With HSE, we obtain for the monoclinic In8Sn3(110) surface (C2/m, No. 12) (8.7 Å film) a theoretical band gap of 0.0 eV.
Calculations on the neutral ruthenium self-interstitial in hexagonal Y2RuIn3 (P6_3/mmc, No. 194) (36-atom cell, from the pure elements) with GGA-PBEsol yield a defect formation energy of 2.2 eV.
Calculations on the orthorhombic Nb8Ge(110) surface (Fmmm, No. 69) (8.3 Å film) with GGA-PBEsol yield a density of states within about 0.2 eV of the Fermi level of 0.970 states/eV per atom.
Calculations on monoclinic ordered Sn0.5Ge0.25Si0.25 (Pm, No. 6) with GGA-PBEsol yield a lowest optical phonon at the zone centre (negative if imaginary) of 25.28 cm⁻¹.